With PBEsol on HSE06 geometries, we obtain for an O interstitial in bixbyite In2O3 (charge +1, spin 1/2, about C1 symmetry, nucleus: In with 6 O at 2.16 to 2.23 Å, 4.69 Å from the atom with the most spin) (remark: the isotropic part lacks core polarization) a ¹¹⁵In isotropic hyperfine constant of -6.43 MHz and an axial component of the ¹¹⁵In hyperfine tensor, (A∥ − a_iso)/2 of 0.81 MHz. Calculations on a vacancy of In next to interstitial H in InGaZnO4 in P2/m (Ga and Zn ordered in rows, charge -1, spin 1/2, on the In site with 6 O at a mean 2.19 Å, about Cs symmetry, nucleus: In with 6 O at 2.12 to 2.27 Å, 3.99 Å from the atom with the most spin, mean of 2 alike) with DD-PBE0 on HSE06 geometries (remark: the isotropic part lacks core polarization) yield a ¹¹⁵In isotropic hyperfine constant of -3.22 MHz and an axial component of the ¹¹⁵In hyperfine tensor, (A∥ − a_iso)/2 of 0.25 MHz.